Simulation summary

When NV⁻ in 3C-SiC with cap Sn+Sn and side C at (+2, −1.3, −2)% strain is calculated with PBE spin-spin tensor, the D_ZFS is 1211 MHz and the zero-field splitting parameter E is 562 MHz.

When diamond NV⁻ (cap Ge, ε = (−1.75, +0.35, 0)%) is calculated with PBE (216 sites), the D_ZFS is 2243 MHz and the ¹³C isotropic hyperfine constant a at the C1 site is 133 MHz.